According to r²SCAN, an O atom (bonded to 1 Ga and 2 Zn; 2.85 Å from the defect) at interstitial H (charge -1; as a hydroxyl; nearest metals Zn at 2.4 Å, Zn at 2.4 Å, Ga at 2.7 Å, In at 3.0 Å and Zn at 3.4 Å) in amorphous InGaZnO4 of low density (5.24 g/cm³) (remark: not checked against measurements; a learned potential made the glass; metals trap two of the electrons, and in HSE06 such forms are almost never as stable as charge +1; includes a lasting rearrangement of the glass; without the cell's charged background, about 0.2 eV higher per unit of positive charge; with the core hole its sign may differ) has an initial-state O 1s binding-energy shift (relative to its element's mean in the defect-free film) of -0.60 eV and an initial-state O 1s binding-energy shift (relative to the same atom without the defect) of -0.46 eV.